DFT results

Within r2SCAN+rVV10, Rb3CmP2S8 (P2_1) is found to have an average Bader volume of Rb of 27.7 Å³, a Bader basin volume averaged over Cm sites of 19.3 Å³, an average Bader volume of P of 9.8 Å³ and an average Bader volume of S of 31.0 Å³.

Mn4Pd3Au8 (P4/mmm) was studied in DFT-r2SCAN, where its average Bader volume of Mn equals 11.5 Å³, its average Bader volume of Pd equals 16.4 Å³ and its average Bader volume of Au equals 19.9 Å³.

NiFeV4O12 (C2) was studied in r2SCAN+U, where its average Bader volume of Ni equals 8.9 Å³, its average Bader volume of Fe equals 9.3 Å³, its average Bader volume of V equals 7.4 Å³ and its average Bader volume of O equals 15.7 Å³.

Pt2AuBi4 (Fd-3m) was studied in r2SCAN+rVV10, where its average Bader volume of Pt equals 24.5 Å³, its average Bader volume of Au equals 32.5 Å³ and its average Bader volume of Bi equals 28.2 Å³.